With sX-LDA, we obtain for RuBaN3 (space group C2/m) a theoretical lowest direct band-gap energy E_dir of 0.300 eV. With DFT-PBEsol, we obtain for CaHfSiO5 (space group C2/c) an average electron effective mass of 0.52 m_e. With PET-OMAD-S (machine-learned potential), we obtain for Zn2Cd3S3Te2 (space group I-4m2) (remark: without LO-TO splitting) a top zone-centre optical mode of 280 cm^-1. Calculations on BiSnGa (space group I4mm) (-1% (100) biaxial strain) with DFT-HSE06 yield a cell volume per atom of 25 A^3/atom. Calculations on TiZr3S6Se2 (space group R-3m) with DFT-HSE06 yield an E_onset (α = 10 μm⁻¹) of 2.010 eV, a R at 589 nm of 36.89 %, an index of refraction at 589 nm of 3.989, an extinction coefficient k at 589 nm of 0.628, an index of refraction at 193 nm of 1.890 and an extinction coefficient k at 193 nm of 2.091. With WC, we obtain for AlK2F6 (space group P-3m1) a heat of formation of -2.9 eV/atom. With PET-OMat-S (machine-learned potential), we obtain for NbTiHfCo6Si6 (space group Fmm2) a minimum optical phonon frequency ω_min at the Γ point (imaginary modes negative) of 97.77 cm^-1. Calculations on SnZnCu2S4 (space group Ama2) with MS-B86bl (remark: doubtful: it includes the strain energy of another functional's geometry) yield a ΔE relative to the I-4 configuration of 81.83 meV per atom. With MACE-MPA-0 (machine-learned potential), we obtain for Pt4BSi (space group C2/m) a cell volume per atom of 14 A^3/atom. With DFT-PBEsol, we obtain for GaZnRu2 (space group I4/mmm) (in the Fe2ZnGa lattice) an average nearest-neighbor distance ⟨dNN⟩ of 2.504 angstrom and a Ru-site bond length averaged over the 12 nearest neighbours of 2.596 angstrom. Calculations on PtCo2V3 (space group P4/mmm) with DFT-PBEsol (remark: without LO-TO splitting) yield a top zone-centre optical mode of 285 cm^-1. With DFT-HSE06, we obtain for HfSrGe2O6 (space group F-43m) (in the SrHfPb2O6 lattice) (remark: doubtful) an average electron effective mass of 0.43 m_e.